r2SCAN run on TaTiSr2O6 in P4/mmm, neutral oxygen monovacancy (next to 1 Ta and 1 Ti), 30 atoms/cell finished: average outward movement of the atoms coordinating the defect site = -0.050 Å, displacement d_max of the most displaced host atom = 0.142 Å
RPBE run on cubic Laves phase Ni2Hf, gold replacing nickel, substitution level 1/16 (remark: doubtful: it includes the strain energy of another functional's geometry) finished: energy of substitution = 0.62 eV
HSE06+D3(BJ) run on Sb2Te2S, nanosheet finished: CBM depth below vacuum = 4.25 eV
r2SCAN run on HgPt3(111) surface in Pm-3m, film thickness 9.2 Å finished: N(E) within ~0.2 eV of EF = 1.019 states/eV per atom
PBEsol run on Al2GaN3 in I4/mmm, O substituting for N (next to 2 Al and 4 Ga), 1 in 15 finished: unit cell dimension a = 2.909 Å, unit-cell edge length c = 12.53 Å, mean distance between the dopant and its 6 nearest neighbours = 2.127 Å, relative change in volume per atom = 1.878 %
PET-OMat-S (machine-learned potential) run on BiBe2I(11-20) surface in P3m1, film thickness 10.3 Å (remark: doubtful: the cells may differ in a second way, such as a distortion that only some of them made, so their differences needn't come from the stated change) finished: surface energy = 0.00 J/m²
PET-MAD-S 1.6 (machine-learned potential) run on Al4PAs3 in Cm finished: V/N = 22.3 Å³ per atom
rev-vdW-DF2 run on FeMnSe2 in P-4m2, nanosheet, 2-layer finished: work function Φ = 4.58 eV
LDA run on Heusler SnRh2Mn in Fm-3m finished: net magnetic moment μ = 1.14 Bohr magnetons per atom; vs measured: saturation moment per atom = 0.775 μB (L21, spontaneous magnetisation at 4.2 or 5 K)
LDA run on NbTiO4 in I-4m2 finished: net magnetic moment μ = 0.03 Bohr magnetons per atom
PET-OMat-S+D3(BJ) (machine-learned potential) run on 2H-WSSe, nanosheet, 4-layer finished: cleaving energy = 0.59 J/m²
r2SCAN run on VO2(R) finished: N(E) within ~0.2 eV of EF = 0.460 states/eV per atom, DOS spin polarization near EF = 100 %, maximum spin magnetic moment on a single atom = 0.902 μ_B